Task: estimate the HSE result for ordered Ge₀.₅Sn₀.₅S₀.₅Te₀.₅ [Cm, monoclinic] (remark: doubtful: the result may have an error that comes from the set-up or the analysis).
Answer: calculated energy band gap 0.38 eV

Q: What does B3PW91 give for As_O (site 1 of 4) in TaVO₅ [Pnma, orthorhombic] (1-in-20 replacement)?
A: The calculated energy separation between the highest filled and lowest empty states is 0.000 eV.